Simulation summary

DFT-r2SCAN gives t-Fe3B (space group I-4, tetragonal) a max. atomic moment of 2.65 Bohr magnetons, a μ_0M of 2.16 T, a magnitude of the spin polarisation P at the Fermi energy of 33 % and an energy of the lowest non-ferromagnetic order relative to the ferromagnetic state of 126 meV per magnetic atom. In the lab, it shows a saturation magnetisation of 1.61 T (tetragonal, 298 K).
r²SCANh gives CuBe11Se12 (space group Fdd2, orthorhombic) (remark: the magnetic order is undecided) a max. atomic moment of 0.22 Bohr magnetons and a μ_0M of 0.02 T.
DFT-r2SCAN gives Sr3GdB3N6 (space group R-3m) (remark: the magnetic order is undecided) a max. atomic moment of 6.89 Bohr magnetons, a μ_0M of 0.38 T and an energy of the lowest non-ferromagnetic order relative to the ferromagnetic state of 0.0 meV per magnetic atom.
r²SCAN+rVV10 gives Ti5Fe2Ru8Sn2Si3 (space group R-3m, rhombohedral) a max. atomic moment of 0.76 Bohr magnetons, a μ_0M of 0.00 T and an energy of the lowest non-ferromagnetic order relative to the ferromagnetic state of -11 meV per magnetic atom.